Computed values

formula	space group	system	theory	remark	energy relative to the Cm order with 44% unlike pairs [meV/atom]
Al2AsSb	Cm	Cm ordering, 50% unlike pairs	PBE	doubtful: it includes the strain energy of another functional's geometry	3.723
InGa2Sb3	Cm	Cm ordering, 50% unlike pairs	PBEsol	-	-5.022
GaAlP2	Cm	-	r2SCAN	-	0.546
CdZn2Te3	Cm	Cm order with 39% unlike pairs	PBE	-	-2.221